Simulation summary

Calculations on an ordered PtGe₀.₅Sn₀.₅(100) slab [Pmmn] (slab thickness = 11.9 Å) with r²SCAN+rVV10 yield a work function Φ of 4.76 eV.
Calculations on the (111) surface of WMo [Fd-3m] (10.9 Å film) with PBEsol yield a work function Φ of 4.22 eV.
With PBEsol, we obtain for a Nb₅IrRh₄(101) slab [P4/mmm] (slab thickness = 5.6 Å) a work function Φ of 4.21 eV.
With LDA, we obtain for a (101) film of Mg2Pt4Pd2B (about 9 Å thick ({111} on the underlying cubic axes), with Ag for the outermost Mg) a work function Φ of 5.54 eV.
With HSE03, we obtain for a La₆P₅S(010) slab [C2/m] (slab thickness = 6.3 Å) a work function Φ of 3.21 eV.
Calculations on a Sc₅RhPd₄(110) slab [P4/mmm] (slab thickness = 9.2 Å) with r²SCAN yield a work function Φ of 3.69 eV.
Calculations on an AlB2-type HfB₂(101̄1) slab (slab thickness = 10.6 Å) with PBEsol yield a work function Φ of 4.35 eV. As measured, HfB2 (P6/mmm) has a work function of 3.5 eV (thermionic emission).
With HSE06, we obtain for the (110) surface of Pt3Pd2 [I4/mmm] (7.8 Å film) a work function Φ of 5.43 eV.
With MVS, we obtain for a (001) film of Sc2GaSn3 (about 8 Å thick (on the ordered crystal's own axes), with Ge for the outermost Sn) a work function Φ of 4.09 eV.
Calculations on an AlAsO₄(100) slab [P2₁] (slab thickness = 8.9 Å) with PBEsol (remark: doubtful: a missing or small moment may come from starting with too little spin, or none) yield a work function Φ of 7.38 eV.
With r²SCAN+rVV10, we obtain for a TiNiGe₂(100) slab [P4/nmm] (slab thickness = 11.0 Å) a work function Φ of 4.55 eV.
Calculations on a VWAl(112̄0) slab [P3m1] (slab thickness = 6.5 Å) with PBEsol yield a work function Φ of 4.72 eV.
With r²SCAN+D3(BJ)-ATM, we obtain for the neutral V_{Se} defect (next to 1 Sn and 2 Ti) in a sheet of TiSn₂Pt₂Se₁₀ (supercell size: 30 atoms) a work function Φ of 4.91 eV.
Calculations on the neutral V_{S} defect (next to 1 Hf and 2 Sn) in a sheet of HfSn₂S₃Se₃ (supercell size: 27 atoms) with rVV10 (remark: doubtful) yield a work function Φ of 5.19 eV.
Calculations on a Ni₂AuZn(100) slab [Pmmn] (slab thickness = 8.5 Å) with HSE06 (remark: doubtful: the cells may differ in a second way, such as a distortion that only some of them made, so their differences needn't come from the stated change) yield a work function Φ of 4.89 eV.
Calculations on a thin film exposing the (101̄0) face of K₂AlF₆ (slab thickness of about 10 Å, indexed in the ordered cell, K atoms nearest the surface replaced with Cs) with WC (remark: doubtful) yield a work function Φ of 6.43 eV.